Computed values

When the gas-phase dissociative ionization e⁻ + Zr(tBu)(OMe)3 → Zr(OMe)3⁺ + tBu + 2 e⁻ is calculated with B2GP-PLYP-D3(BJ)//ωB97X-D3(BJ) (remark: not checked against measurements), the thermochemical threshold at 0 K is 8.48 eV.